DFT results

When the reaction InCp → C5H4In* + H* (by C-H scission; InCp = (cyclopentadienyl)indium) at a full inhibitor layer of aniline (bound by aniline → C6H6N* + ½ H2; 2.6 per nm²) on bare molybdenum(110) (lateral cell area: 1.54 nm²) is calculated with r2SCAN+rVV10 (remark: not checked against measurements; an unconfirmed saddle; the inhibitors move aside, over an unknown barrier), the energy of the transition state with respect to the separated reactants is 1.64 eV, the activation barrier from the adsorbed state is 2.20 eV and the inhibitor-induced shift in transition-state energy (inhibited minus uninhibited surface, each at its best site) is 4.02 eV.
When the reaction HfCl4 → HfCl3* + Cl* at a full inhibitor layer of aniline (bound by aniline → aniline*; 3.3 per nm²), less one molecule per cell, on amorphous HfO2 with 6.7 F per nm² (1.19 nm² cell) is calculated with ωB97M-V//r2SCAN+rVV10 (remark: not checked against measurements; a lower path may exist; one patch of a glass that a learned potential made; the slab has a lower form; the top may be a constrained point on the way into the layer; the top of the way in, as none of the reaction's own was located), the energy of the transition state with respect to the separated reactants is -0.88 eV and the inhibitor-induced shift in transition-state energy (inhibited minus uninhibited surface, each at its best site) is 0.63 eV.
When the reaction Hf(NMe2)4 → Hf(NMe2)3* + NMe2* (Hf(NMe2)4 = tetrakis(dimethylamido)hafnium) at a full inhibitor layer of aniline (bound by aniline + OH* → C6H6N* + H2O; 4.9 per nm²) on hydroxyl-covered wurtzite ZnO(0001) (bridging OH coverage 5.6 nm⁻²) (lateral cell area: 1.44 nm²) is calculated with optB88-vdW//r2SCAN+rVV10 (remark: not checked against measurements; from a constrained structure, not a true saddle; the polar slab has an unscreened field), the energy of the transition state with respect to the separated reactants is 7.42 eV, the activation barrier from the adsorbed state is 8.30 eV and the inhibitor-induced shift in transition-state energy (inhibited minus uninhibited surface, each at its best site) is 10.31 eV.
We ran HSE06-D3(BJ)//r2SCAN+rVV10 on the reaction Ru(cymene)* + H2 → RuH(cymene)* + H* (with that H on an atom that held the fragment) on amorphous MoO3 with 4.1 OH per nm² (a model of molybdenum's native oxide), carrying the product of Ru(cymene)(chd) → Ru(cymene)* + chd (1.46 nm² cell) (remark: not checked against measurements; a lower path may exist; from a constrained structure, not a true saddle; one patch of a glass that a learned potential made; the precursor's own reaction is doubtful) and found that its energy of the transition state with respect to the separated reactants is -0.46 eV.
We ran optB88-vdW//r2SCAN+rVV10 on the reaction Ru(chd)(CO)3 → Ru(chd)(CO)2* + CO* (Ru(chd)(CO)3 = tricarbonyl(1,3-cyclohexadiene)ruthenium) at a full inhibitor layer of 3-hexyne (bound by hexyne → C6H9* + ½ H2; 2.7 per nm²), less one molecule per cell, on bare Cu(111) (1.48 nm² cell) (remark: not checked against measurements; the inhibitors move aside, over an unknown barrier) and found that its energy of the transition state with respect to the separated reactants is -0.25 eV, its activation barrier from the adsorbed state is 0.74 eV, its inhibitor-induced shift in transition-state energy (inhibited minus uninhibited surface, each at its best site) is 0.24 eV and its reaction energy from the separated reactants to the adsorbed products is -0.90 eV.
When the reaction O-[C10H23Si]* + HfCl4 → O-HfCl3* + [C10H23Si]Cl at a full inhibitor layer of (dimethylamino)dimethyl(octyl)silane (bound by SiMe2(nOct)(NMe2) + H* → SiC10H23* + C2H7N; 2.8 per nm²), less one molecule per cell, on amorphous SiO₂ with 4.1×10¹⁴ OH/cm² (lateral cell area: 1.45 nm²) is calculated with ωB97M-V//r2SCAN+rVV10 (remark: not checked against measurements; an unconfirmed saddle; one patch of a glass that a learned potential made; the reference layer relaxed to a lower form; the slab has a lower form), the energy of the transition state with respect to the separated reactants is 0.92 eV and the activation barrier from the adsorbed state is 1.99 eV.
We ran optB88-vdW//r2SCAN+rVV10 on the reaction Ru(EtCp)* + H2 → RuH* + EtCpH on amorphous Al2O3 with 7.2 OH per nm², carrying the product of O-H* + Ru(EtCp)(dmpd) → O-Ru(EtCp)* + Hdmpd (1.11 nm² cell) (remark: not checked against measurements; from a constrained structure, not a true saddle; one patch of a glass that a learned potential made; the reference surface relaxed to a lower form; the slab has a lower form) and found that its energy of the transition state with respect to the separated reactants is 0.69 eV.
When the reaction [C4H12NSi]* + Hf(NMe2)4 → NMe2* + [C4H12NSi]Hf(NMe2)3* (Hf(NMe2)4 = tetrakis(dimethylamido)hafnium) at a full inhibitor layer of bis(dimethylamino)dimethylsilane (bound by SiMe2(NMe2)2 → SiC4H12N* + C2H6N*; 1.3 per nm²) on bare cubic-phase TaN(100) with a distortion (lateral cell area: 1.54 nm²) is calculated with optB88-vdW//r2SCAN+rVV10 (remark: not checked against measurements; from a constrained structure, not a true saddle; its electronic state is in doubt; the ideal slab's distortion is peculiar to this cell), the energy of the transition state with respect to the separated reactants is 2.47 eV and the activation barrier from the adsorbed state is 3.52 eV.
We ran HSE06-D3(BJ)//r2SCAN+rVV10 on the reaction MoOCl(μ-O)* + H2 → MoHO(μ-O)* + HCl on Si(100)-(2×1), with one H on each dimer atom, carrying the product of Si-H* + MoO2Cl2 → Si-MoO2Cl* + HCl (with one of its O inserted into a bond of the surface) (lateral cell area: 1.18 nm²) (remark: not checked against measurements; a barrierless path may exist; a lower path may exist; a spin crossing wasn't calculated; a structure isn't fully relaxed; the precursor's own reaction is doubtful) and found that its energy of the transition state with respect to the separated reactants is 1.08 eV.
When the reaction C8H18O3P* + H2O → OctPO3H2 + OH* at a full inhibitor layer of octylphosphonic acid (bound by OctPO3H2 → PC8H18O3* + ½ H2; 5.7 per nm²) on bare ruthenium(0001) (lateral cell area: 1.57 nm²) is calculated with rev-vdW-DF2//r2SCAN+rVV10 (remark: r2SCAN+rVV10 missed its lab check on layers' densities and losses; a higher saddle may lie on the way; other bonds change too), the energy of the transition state with respect to the separated reactants is 2.42 eV.
When the reaction [C4H9S]* + MoO2Cl2 → Cl* + [C4H9S]MoO2Cl* at a full inhibitor layer of butanethiol (bound by BuSH → C4H9S* + ½ H2; 6.1 per nm²) on bare tungsten(110) (lateral cell area: 1.48 nm²) is calculated with r2SCAN+rVV10 (remark: not checked against measurements; the top may be a constrained point on the way into the layer), the energy of the transition state with respect to the separated reactants is 1.37 eV.
When the reaction MoO2Cl2 → MoO2Cl2* (between the inhibitors) at a full inhibitor layer of butanoic acid (bound by nPrCOOH → C4H7O2* + ½ H2; 5.6 per nm²), less one molecule per cell, on bare TiN(100) (1.78 nm² cell) is calculated with r2SCAN+rVV10 (remark: not checked against measurements; the top may be a constrained point on the way into the layer), the energy of the transition state with respect to the separated reactants is -0.71 eV.